Simulation summary

fluorine substituting for oxygen in amorphous indium gallium zinc oxide (In:Ga:Zn = 3:2:1), at an O site originally bonded to Ga at 2.00 Å, In at 2.15 Å, In at 2.17 Å, In at 2.23 Å by DD-PBE0 (remark: a learned potential made the glass; not checked against measurements; one site in one model) => Fermi level, counted upwards from the conduction band minimum, at which the ion takes two electrons and parts into a neutral O vacancy and a distant ion (charge +1) 0.57 eV
F on O's site in amorphous InGaZnO4 of low density (4.75 g/cm³), at an O site originally bonded to Ga at 1.80 Å, Zn at 1.91 Å, Zn at 2.10 Å by HSE (remark: a learned potential made the glass; not checked against measurements; one site in one model) => Fermi level, counted upwards from the conduction band minimum, at which the ion takes two electrons and parts into a neutral O vacancy and a distant ion (charge +1) 0.11 eV
fluorine substituting for oxygen in amorphous indium gallium zinc oxide (In:Ga:Zn = 1:4:1), at an O site originally bonded to Ga at 1.87 Å, Ga at 2.10 Å, In at 2.18 Å by DD-PBE0 (remark: a learned potential made the glass; not checked against measurements; one site in one model) => Fermi level, counted upwards from the conduction band minimum, at which the ion takes two electrons and parts into a neutral O vacancy and a distant ion (charge +1) 0.53 eV
F dopant at the O site of amorphous In-Ga-O with cation ratio In:Ga = 1:1, mean over sites by r²SCAN (remark: a learned potential made the glass; not checked against measurements; the sites that gave a value needn't be typical) => Fermi level, counted upwards from the conduction band minimum, at which the ion takes two electrons and parts into a neutral O vacancy and a distant ion (charge +1) 0.73 eV
F dopant at the O site of amorphous In-Zn-O with cation ratio In:Zn = 2:1, mean over sites by HSE (remark: a learned potential made the glass; not checked against measurements; the sites that gave a value needn't be typical; some of the neutral vacancies are shallow in r2SCAN, and may ionise in a larger cell) => Fermi level, counted upwards from the conduction band minimum, at which the ion takes two electrons and parts into a neutral O vacancy and a distant ion (charge +1) 0.88 eV
Cl dopant at the O site of amorphous Ga-Zn-O with cation ratio Ga:Zn = 1:1, at an O site originally bonded to Ga at 1.84 Å, Ga at 1.89 Å, Zn at 1.91 Å by DD-PBE0 (remark: a learned potential made the glass; not checked against measurements; one site in one model; includes a lasting rearrangement of the glass) => Fermi level, counted upwards from the conduction band minimum, at which the ion takes two electrons and parts into a neutral O vacancy and a distant ion (charge +1) -0.44 eV
chlorine substituting for oxygen in amorphous indium gallium zinc oxide (In:Ga:Zn = 3:1:1), at an O site originally bonded to Zn at 2.07 Å, In at 2.12 Å, In at 2.16 Å, In at 2.22 Å by DD-PBE0 (remark: a learned potential made the glass; not checked against measurements; one site in one model) => Fermi level, counted upwards from the conduction band minimum, at which the ion takes two electrons and parts into a neutral O vacancy and a distant ion (charge +1) 0.11 eV
fluorine substituting for oxygen in amorphous indium gallium zinc oxide (In:Ga:Zn = 5:1:6), at an O site originally bonded to Ga at 1.84 Å, In at 2.06 Å, In at 2.16 Å by r²SCAN (remark: a learned potential made the glass; not checked against measurements; one site in one model; includes a lasting rearrangement of the glass) => Fermi level, counted upwards from the conduction band minimum, at which the ion takes two electrons and parts into a neutral O vacancy and a distant ion (charge +1) 0.51 eV